Calculations on a Zn atom (bonded to 5 O; 2.51 Å from the defect) at interstitial H (charge -1; as a hydroxyl; nearest metals Zn at 2.4 Å, Zn at 2.4 Å, Zn at 2.5 Å, In at 2.8 Å and In at 2.9 Å) in non-crystalline In–Ga–Zn oxide with [In]:[Ga]:[Zn] = 3:1:2 with HSE06 on r2SCAN geometries (remark: such values missed their lab check; a learned potential made the glass; metals trap two of the electrons, and in HSE06 such forms are almost never as stable as charge +1) yield a C_Q (e²qQ/h) of ⁶⁷Zn of 17.3 MHz.
With HISS, we obtain for one added water molecule (whole or as two hydroxyls) in amorphous In-Ga oxide (In:Ga = 1:2) (remark: a learned potential made the glass; not checked against measurements, and a related check on crystals missed) a standard deviation over sites beside voids of the energy as two hydroxyls less that as the whole molecule of 0.52 eV.
With r2SCAN meta-GGA, we obtain for an O atom (bonded to 3 Zn; 3.31 Å from the defect) at an O vacancy (charge +2; the missing O was bonded to 4 Zn; nearest metals Zn at 2.4 Å, Zn at 2.5 Å, Zn at 2.5 Å, Zn at 2.6 Å and Zn at 2.8 Å) in amorphous oxide of In and Zn in the atomic ratio 1:3 (remark: such values missed their lab check; a learned potential made the glass; the sign means little, as η is near 1) a C_Q(¹⁷O) of -4.46 MHz and a quadrupolar asymmetry parameter ηQ of 0.99.
With HSE06 ΔSCF on r2SCAN geometries, we obtain for a Mg atom occupying a Hf lattice site (Mg(Hf)) in m-HfO2 (charge 0, atom: Hf with 6 O at 2.04 to 2.20 Å, 3.7 Å from the defect) (remark: such values missed their lab check, which had only other elements; the frozen core may make Hf's shifts 10 to 20% too large) an EB(Hf 4f) − EB(Hf 4f, perfect crystal) of 0.11 eV.
With ωB97M-V without VV10//ωB97X-D3(BJ), we obtain for gaseous NiH(acac) (name: (acetylacetonato)hydridonickel) a magnitude of the dipole moment of 3.74 D.
Calculations on the reaction OH* + Hthd → thd* + H2O (Hthd = 2,2,6,6-tetramethyl-3,5-heptanedione (enol)) on methylated amorphous SiO2 (a model of SiOCH), with 2.8 Si-CH3 and 1.4 OH per nm² (1.45 nm² cell, gas at 10 Pa) with transition-state theory on ωB97M-V//r2SCAN+rVV10 (remark: r2SCAN+rVV10 missed its lab check on sticking probabilities; a higher saddle may lie on the way; one patch of a glass that a learned potential made; the slab may have a lower form) yield an Arrhenius activation energy of the surface reaction starting from the adsorbed state at 250 °C of 1.82 eV, a log10 of the forward rate constant from the adsorbed state (s⁻¹) at 250 °C of -5.8 and a base-10 logarithm of the reactive sticking coefficient, 250 °C of -14.6.
Calculations on RuCp2 adsorbed on Si(111), with one CH3 on each top Si atom (coverage 0.87 per nm², intact) with r2SCAN+rVV10 yield a distortion energy of the surface on adsorption of 0.00 eV, an E(adsorbate in adsorbed geometry) − E(relaxed free adsorbate) of 0.00 eV, an adsorbate-surface interaction energy E_int at the adsorbed geometry of -0.39 eV and a non-local van der Waals contribution to the adsorption energy of -0.31 eV.
Calculations on an isolated pair of neutral Mo and Tl atoms (lowest electronic state found, classical scattering by the repulsive part of the potential, by centre-of-mass energy) with scalar-relativistic LDA (remark: not checked against measurements) yield a transport cross-section σtr at E = 100 eV of 5.57 Å², a transport cross-section σtr at E = 300 eV of 3.57 Å², a transport cross-section σtr at E = 1000 eV of 2.06 Å² and a transport cross-section σtr at E = 3000 eV of 1.15 Å².